molecularly adsorbed 1,3-cyclopentadiene on Mo(110) by detailed balance with unit sticking on optB88-vdW//rev-vdW-DF2 (remark: the same calculation in rev-vdW-DF2 missed its lab check on binding energies) => log10 of the desorption rate constant in s⁻¹ (200 °C) -7.2, log10 of the desorption rate constant in s⁻¹ (300 °C) -2.8, log10 of the desorption rate constant in s⁻¹ (400 °C) 0.3
Si(001)-(2×1) with no spectator adsorbates around the reaction site, reaction PH2* → PH* + H* (decomposition of an adsorbed fragment; the group's H moves to a surface Si atom that is three or more bonds from its site, and its P atom bonds to a surface Si atom that is bonded to its site) at neighbouring atoms of two dimers in one row (Si-PH2 and Si-H), 2.36 nm² surface cell by RPBE//r2SCAN+rVV10 (remark: r2SCAN+rVV10 missed its lab check on barriers; a state with two lone dangling bonds may have a lower, spin-polarized form; the reference surface isn't in its lowest form) => activation barrier 0.72 eV, reverse barrier 1.81 eV